Calculated properties

Calculations on K$_{3}$Na$_{2}$RhF$_{9}$ (#12) with r2SCAN yield a mean Bader charge (K) of 0.90 e, a mean Bader charge (Na) of 0.90 e, a mean Bader charge (Rh) of 2.01 e and a mean Bader charge (F) of -0.72 e.
Calculations on YMgGa (P63/mmc) with r2SCAN yield a mean interband ε2 from 800 to 2500 nm of 20.
With r2SCAN+rVV10, we obtain for AgHf4Te8 (F-43m) a states at Fermi level with spin-orbit coupling of 0.37 per eV per atom.
Calculations on Ta$_{4}$V$_{3}$Rh (#123) with r2SCAN yield a mean Bader charge (Ta) of 0.18 e, a mean Bader charge (V) of 0.32 e and a mean Bader charge (Rh) of -1.68 e.
With r2SCAN, we obtain for the 193Ir Mössbauer effect in Y$_{2}$Ir$_{3}$PtGe$_{4}$ (#115) a mean isomer shift against Ir metal of 0.25 mm/s.
Calculations on Cu2Au2Zn7 (C2/m) with r2SCAN yield a unscreened plasma energy of free electrons of 6.85 eV, a least unscreened plasma energy over polarisations of 6.43 eV, a lowest plasmon of 11.88 eV, a plasmonic quality −ε1/ε2 at 633 nm of 0.47, a sunlight absorbed by an opaque piece of 28 % and a daylight through a 10 nm film of 17 %.
With r2SCAN+rVV10, we obtain for C$_{12}$H$_{26}$N$_{6}$O$_{8}$ (#2) a mean Bader charge (C) of 0.87 e, a mean Bader charge (H) of 0.30 e, a mean Bader charge (O) of -1.27 e and a mean Bader charge (N) of -1.33 e.
Calculations on V$_{2}$O$_{3}$F (#5) with r2SCAN+U yield an other spins edge below the valence band top of 1.81 eV and an other spins edge above the conduction band bottom of 1.17 eV.
With r2SCAN+U, we obtain for MgNiGe2O6 (C2/c) an electron density of states mass of 0.36 m_e, an effective density of conduction states at 300 K of 5.5e+18 per cm³, a distance to the next conduction band of its spin of 1.38 eV, a hole mass of 6.7 m_e, a hole density of states mass of 7.2 m_e and an effective density of valence states at 300 K of 4.8e+20 per cm³.
Calculations on Li$_{2}$CuRuF$_{8}$ (#65) with HSE06 yield a calculated band gap of 2.79 eV.
With r2SCAN, we obtain for Ti$_{4}$Mo$_{3}$Zn (#47) a calculated band gap of 0.00 eV.
Calculations on KMoO2(AsO4) (Pnma) with r2SCAN shifted to the HSE06 gap yield an onset of direct absorption at 1 per μm of 4.49 eV, a calculated onset above band gap of 0.21 eV, an onset of direct absorption at 10 per μm of 4.76 eV, a direct absorption at 589 nm of 0.00 per μm and an efficiency of an ideal solar cell 0.5 μm thick by direct absorption of 0.0 %.
With r2SCAN, we obtain for Hf$_{2}$TiZn$_{5}$ (#139) an absorption of a small sphere in water (400 to 700 nm) of 15 μm²/μm³ and an absorption of a small sphere in water (700 to 1350 nm) of 5.1 μm²/μm³.
With r2SCAN+rVV10, we obtain for CaPbGeCl6 (P42nm) a field gradient Vzz (Ca) of 0.85 ×10²¹ V/m², a field gradient's asymmetry (Ca) of 0.31, a quadrupole coupling size (Ca) of 0.839 MHz, a highest NQR line (Ca) of 0.178 MHz, a field gradient Vzz (Pb) of -5.74 ×10²¹ V/m² and a field gradient's asymmetry (Pb) of 0.65.
Calculations on Ni$_{12}$Pt$_{2}$Ge$_{7}$ (#174) with r2SCAN yield an electrons per atom (filled shells, Ge 4p) of 3.0 and a band centre from the Fermi level (filled shells, Ge 4p) of -4.69 eV.
Calculations on Li$_{2}$ScPaTe$_{4}$ (#10) with r2SCAN+rVV10 yield a field gradient Vzz (Sc) of -0.54 ×10²¹ V/m², a field gradient's asymmetry (Sc) of 0.65, a quadrupole coupling size (Sc) of 2.85 MHz and a highest NQR line (Sc) of 0.584 MHz.
With r2SCAN, we obtain for ScMg$_{4}$Hf (#123) a log moment slope with log volume of 0.87 and a hydrostatic bulk modulus of 52.6 GPa.
Calculations on Pb3SnTe4 (Pmn21) with r2SCAN+rVV10 yield a calculated least direct gap slope with log volume of 1.06 eV and a hydrostatic bulk modulus of 19.1 GPa.
With r2SCAN, we obtain for Sr$_{2}$Pd$_{3}$CuSi$_{2}$ (#156) a reflectance (450 nm) of 42 %, a reflectance (550 nm) of 49 %, a reflectance (633 nm) of 70 % and a reflectance (650 nm) of 72 %.
With r2SCAN, we obtain for KThCu$_{2}$P$_{2}$ (#164) an absorption of a small sphere in water (400 to 700 nm) of 12 μm²/μm³ and an absorption of a small sphere in water (700 to 1350 nm) of 3.3 μm²/μm³.
With r2SCAN+rVV10, we obtain for C10H12N4OS (P-1) an elastic constant (C24) of 12.5 GPa, an elastic constant (C25) of -6.4 GPa, an elastic constant (C26) of -5.3 GPa, an elastic constant (C34) of 4.3 GPa, an elastic constant (C35) of -1.9 GPa and an elastic constant (C36) of -5.8 GPa.
Calculations on CuAlS$_{2}$ (#115) with r2SCAN yield a shear modulus of 37.6 GPa, a Young's modulus of 99.0 GPa, a Poisson ratio of 0.32, a density of 3.50 g/cm³, a hydrostatic bulk modulus of 89.6 GPa and a universal anisotropy index of 0.84. Experimentally, CuAlS2 (I-42d) has a density of 3.45 g/cm³. Experimentally, CuAlS2 (chalcopyrite, I-42d) has a bulk modulus of 94 GPa.
Calculations on RuAl$_{3}$ (#136) with r2SCAN yield an energy above hull of 79 meV/atom, a cohesive energy of 4.79 eV/atom and a density of 4.38 g/cm³.
Calculations on Mn$_{2}$RhS$_{6}$ (#12) with r2SCAN+rVV10 yield an electrons per atom (filled shells, Mn 3d) of 5.3, a band centre from the Fermi level (filled shells, Mn 3d) of -3.43 eV, an electrons per atom (filled shells, Rh 4d) of 7.7, a band centre from the Fermi level (filled shells, Rh 4d) of -2.77 eV, an electrons per atom (filled shells, S 3p) of 4.5 and a band centre from the Fermi level (filled shells, S 3p) of -3.16 eV.